Within hybrid DFT (HSE06), Al2Ga2N2AsSb (Pmm2) (remark: doubtful: the cell and its end members may not have kept one structure) is found to have an excess enthalpy over a mechanical mixture of Pmm2 Al4N2AsSb and Pmm2 Ga4N2AsSb of -64.43 meV/atom.